GGA-PBE predicts that CeNbCo₇ (R-3m, no. 166) has a computed bandgap of 0.00 eV. HSE06 hybrid DFT predicts that LaCuSe₂ (P2₁/c, no. 14) has a computed bandgap of 1.69 eV. r2SCAN meta-GGA gives Li3TiCl6 (P4/nmm) a computed bandgap of 0.84 eV. GGA-PBE predicts that Cs₂SrPt₂ (Ibam, no. 72) has a computed bandgap of 1.36 eV.